DFT results

KI2 (I4/mmm)
functional: r²SCAN+SOC
valence-band spin splitting: 0.00 meV
linear-in-k valence-band spin-splitting parameter: 0.00 eV Å
conduction band spin-splitting energy: 0.00 meV
spin-splitting parameter α of the conduction band: 0.00 eV Å

YAgCr2O8 (I-4m2)
functional: r²SCAN+SOC
valence-band spin splitting: 0.00 meV
conduction band spin-splitting energy: 0.00 meV

Cs2B2S3O13 (P2_1/c)
functional: r²SCAN+SOC
valence-band spin splitting: 0.00 meV
linear-in-k valence-band spin-splitting parameter: 0.00 eV Å
conduction band spin-splitting energy: 0.00 meV
spin-splitting parameter α of the conduction band: 0.00 eV Å

C14H15N3OS2 (P-1)
functional: r²SCAN+SOC
valence-band spin splitting: 0.00 meV
linear-in-k valence-band spin-splitting parameter: 0.00 eV Å
conduction band spin-splitting energy: 0.00 meV
spin-splitting parameter α of the conduction band: 0.00 eV Å

Rb8As2Te (Immm)
functional: r²SCAN+SOC
valence-band spin splitting: 0.00 meV
linear-in-k valence-band spin-splitting parameter: 0.00 eV Å
conduction band spin-splitting energy: 0.00 meV
spin-splitting parameter α of the conduction band: 0.00 eV Å

CsRb2AgF4 (Cmcm)
functional: r²SCAN+SOC
valence-band spin splitting: 0.00 meV
linear-in-k valence-band spin-splitting parameter: 0.00 eV Å
conduction band spin-splitting energy: 0.00 meV
spin-splitting parameter α of the conduction band: 0.00 eV Å

Li2WO4 (R-3)
functional: r²SCAN+SOC
valence-band spin splitting: 0.00 meV
linear-in-k valence-band spin-splitting parameter: 0.00 eV Å
conduction band spin-splitting energy: 0.00 meV
spin-splitting parameter α of the conduction band: 0.00 eV Å

In2Ti2O7 (C2/m)
functional: r²SCAN+SOC
valence-band spin splitting: 0.00 meV
linear-in-k valence-band spin-splitting parameter: 0.00 eV Å
conduction band spin-splitting energy: 0.00 meV
spin-splitting parameter α of the conduction band: 0.00 eV Å

LiBaInF6 (P-31c)
functional: r²SCAN+SOC
valence-band spin splitting: 0.00 meV
linear-in-k valence-band spin-splitting parameter: 0.00 eV Å
conduction band spin-splitting energy: 0.00 meV
spin-splitting parameter α of the conduction band: 0.00 eV Å

C15H11BrO3S (P-1)
functional: r²SCAN+SOC
valence-band spin splitting: 0.00 meV
linear-in-k valence-band spin-splitting parameter: 0.00 eV Å
conduction band spin-splitting energy: 0.00 meV
spin-splitting parameter α of the conduction band: 0.00 eV Å

In2SiSeS2 (C2/m)
functional: r²SCAN+SOC
valence-band spin splitting: 0.00 meV
linear-in-k valence-band spin-splitting parameter: 0.00 eV Å
conduction band spin-splitting energy: 0.00 meV
spin-splitting parameter α of the conduction band: 0.00 eV Å

Sr4PbTe5 (I4/mmm)
functional: r²SCAN+SOC
valence-band spin splitting: 0.00 meV
linear-in-k valence-band spin-splitting parameter: 0.00 eV Å
conduction band spin-splitting energy: 0.00 meV
spin-splitting parameter α of the conduction band: 0.00 eV Å

CsSc3F10 (Pmma)
functional: r²SCAN+SOC
valence-band spin splitting: 0.00 meV
linear-in-k valence-band spin-splitting parameter: 0.00 eV Å
conduction band spin-splitting energy: 0.00 meV
spin-splitting parameter α of the conduction band: 0.00 eV Å

AlH5C6OCl2 (P-1)
functional: r²SCAN+SOC
valence-band spin splitting: 0.00 meV
linear-in-k valence-band spin-splitting parameter: 0.00 eV Å
conduction band spin-splitting energy: 0.00 meV
spin-splitting parameter α of the conduction band: 0.00 eV Å

C14H11Cl3N4O2 (P-1)
functional: r²SCAN+SOC
valence-band spin splitting: 0.00 meV
linear-in-k valence-band spin-splitting parameter: 0.00 eV Å
conduction band spin-splitting energy: 0.00 meV
spin-splitting parameter α of the conduction band: 0.00 eV Å

Li2GeWO6 (R3)
functional: r²SCAN+SOC
valence-band spin splitting: 22 meV
conduction band spin-splitting energy: 9 meV
spin-splitting parameter α of the conduction band: 0.19 eV Å

Sr5Ga2F16 (Ccce)
functional: r²SCAN+SOC
valence-band spin splitting: 0.00 meV
linear-in-k valence-band spin-splitting parameter: 0.00 eV Å
conduction band spin-splitting energy: 0.00 meV
spin-splitting parameter α of the conduction band: 0.00 eV Å

ordered Hg0.5Cd0.5Se (Cm)
functional: r²SCAN+SOC
valence-band spin splitting: 0.00 meV
linear-in-k valence-band spin-splitting parameter: 0.65 eV Å
conduction band spin-splitting energy: 7 meV
spin-splitting parameter α of the conduction band: 0.96 eV Å

HgNb2O6 (C2/m)
functional: r²SCAN+SOC
valence-band spin splitting: 0.00 meV
linear-in-k valence-band spin-splitting parameter: 0.00 eV Å
conduction band spin-splitting energy: 0.00 meV
spin-splitting parameter α of the conduction band: 0.00 eV Å

NaLiTeSe3 (P2_1/m)
functional: r²SCAN+SOC
valence-band spin splitting: 0.00 meV
linear-in-k valence-band spin-splitting parameter: 0.00 eV Å
conduction band spin-splitting energy: 0.00 meV
spin-splitting parameter α of the conduction band: 0.00 eV Å

Ag2Nb4O11 (Cc)
functional: r²SCAN+SOC
valence-band spin splitting: 8 meV
conduction band spin-splitting energy: 7 meV
spin-splitting parameter α of the conduction band: 0.09 eV Å

CsTlGeBr4 (I4mm)
functional: r²SCAN+SOC
valence-band spin splitting: 0.00 meV
conduction band spin-splitting energy: 0.00 meV
spin-splitting parameter α of the conduction band: 0.27 eV Å

trigonal indium sulfide
functional: r²SCAN+SOC
valence-band spin splitting: 0.00 meV
linear-in-k valence-band spin-splitting parameter: 0.00 eV Å
conduction band spin-splitting energy: 0.00 meV
spin-splitting parameter α of the conduction band: 0.00 eV Å

BaPtWO6 (P312)
functional: r²SCAN+SOC
valence-band spin splitting: 430 meV
conduction band spin-splitting energy: 75 meV